{"compound": "Si–Ge bond cleavage in SiH2(GeH3)-GeH3 (a cluster model of SiGe) by F⁻ in aqueous solution", "system": "microsolvated by 2 extra waters, 1 mol/L etchant, associative route", "method": "DLPNO-CCSD(T)/CBS//B3LYP-D4 plus ωB97M-V/SMD solvation", "remark": "this method missed its lab check; ωB97M-V's barriers for Ge and SiGe are far above those from measured etch rates", "Gibbs free energy barrier at 25 °C (largest rise from the reactants or any preceding minimum) [kJ mol⁻¹]": 72.2, "log10 k (Eyring, per bond, k in s⁻¹, 25 °C, 1 M etchant)": 0.1}
{"compound": "Mo–O scission in MoO3 by NH2OH(aq) (attacking atom: O, cluster model: MoO2(OH)-OMoO2OH)", "system": "3 additional explicit water molecules, 1 M etchant, alternative to the lowest pathway found, incoming group binds to the metal first", "method": "ωB97M-V/SMD//B3LYP-D4", "remark": "this method missed its lab check; the metal has fewer neighbors than in many solids, so may react far more easily than its film; the metal may hold too few waters; ωB97M-V's barriers on metals are below measured ones; forms with a further bridge, which can be much lower, were left out", "Gibbs free energy barrier at 25 °C (largest rise from the reactants or any preceding minimum) [kJ mol⁻¹]": 41.8}
{"compound": "attack by H2F3⁻(aq) on the SiON model cluster Si(OSiH3)2(NH2)-NHSiH3 with rupture of the Si–N bond", "system": "3 additional explicit waters, etchant concentration 1 mol/L, associative mechanism, alternative to the lowest-energy path located", "method": "PBE0-D3(BJ)/SMD//B3LYP-D4", "remark": "this method missed its lab check; ωB97M-V's Si-N barriers are far below those from measured etch rates", "Gibbs free energy barrier at 25 °C (largest rise from the reactants or any preceding minimum) [kJ mol⁻¹]": 50.7}
{"compound": "Ge-Ge bond oxidation of Ge(GeH3)3-GeH3 (germanium cluster model) by H2O2 with HF in aqueous solution", "system": "concerted oxidation pathway, 3 extra explicit waters, 1 mol L⁻¹ pre-associated etchant", "method": "r2SCAN-D4/SMD//B3LYP-D4", "remark": "this method missed its lab check; B3LYP-D4 and ωB97M-V disagree, so the saddle may be misplaced; ωB97M-V's barriers for Ge and SiGe are far above those from measured etch rates", "Gibbs free energy barrier at 25 °C (largest rise from the reactants or any preceding minimum) [kJ mol⁻¹]": 101.3, "log10(k_Eyring/s⁻¹) per bond at 25 °C with 1 mol/L pre-associated etchant": -5.0}
{"compound": "Cd-S bond breaking by HBr(aq) in CdS modeled as a Cd(OH)(H2O)2-SH cluster", "system": "3 extra explicit H2O, [preassociated etchant] = 1 M, via initial coordination of the entering group to the metal", "method": "LC-ωPBE-D3(BJ)/SMD//B3LYP-D4", "remark": "this method missed its lab check; the metal has fewer neighbors than in many solids, so may react far more easily than its film; the metal may hold too few waters; ωB97M-V's barriers on metals are below measured ones", "Gibbs free energy barrier at 25 °C (largest rise from the reactants or any preceding minimum) [kJ mol⁻¹]": 56.2, "log10(k_Eyring/s⁻¹) per bond at 25 °C with 1 mol/L pre-associated etchant": 2.9}
{"compound": "the aqueous cleavage of the Si-Ge bond of Si(GeH3)(OH)2-GeH3 (a cluster model of SiGe) by F⁻", "system": "1 further explicit water, etchant at 1 mol/L, associative path", "method": "ωB97M-V/C-PCM//B3LYP-D4", "remark": "this method missed its lab check; with so few waters the barrier may be far off; ωB97M-V's barriers for Ge and SiGe are far above those from measured etch rates", "Gibbs free energy barrier at 25 °C (largest rise from the reactants or any preceding minimum) [kJ mol⁻¹]": 24.9, "log10 k (Eyring, per bond, k in s⁻¹, 25 °C, 1 M etchant)": 8.4}
{"compound": "SiH(OH)-Si + ClO⁻ reaction (aqueous Si-Si oxidation, Si(100) modeled as an edge of the H-terminated Si10 cage)", "system": "3 additional explicit water molecules, 1 M etchant, stepwise oxidation", "method": "LC-ωPBE-D3(BJ)/SMD//B3LYP-D4", "remark": "this method missed its lab check; only the oxidant's O transfer was searched, and its Cl transfer may be much faster", "Gibbs free energy barrier at 25 °C (largest rise from the reactants or any preceding minimum) [kJ mol⁻¹]": 58.3, "log10 k (Eyring, per bond, k in s⁻¹, 25 °C, 1 M etchant)": 2.6}
{"compound": "two-HF pathway for Si–N cleavage of the silicon nitride model cluster Si(NHSiH3)2(NH2)-NH2 in water", "system": "3 more waters included explicitly, 1 mol dm⁻³ etchant with its components already associated, proceeds associatively", "method": "r2SCAN-D4/SMD//B3LYP-D4", "remark": "this method missed its lab check; ωB97M-V's Si-N barriers are far below those from measured etch rates", "Gibbs free energy barrier at 25 °C (largest rise from the reactants or any preceding minimum) [kJ mol⁻¹]": 38.0, "log10(k_Eyring/s⁻¹) per bond at 25 °C with 1 mol/L pre-associated etchant": 6.1}